DFT results

Q: What does r2SCAN with the coupling to phonons give for tetragonal LiMg6Rh2 (P42/mnm)?
A: The r2SCAN electronic specific heat coefficient γ, including any spin-orbit correction is 11.01 mJ/(mol K²).

Q: What does r²SCAN give for the (111) cubic La12Ni6Pb surface (Im-3) (non-spin-polarized)?
A: The work function φ is 2.85 eV.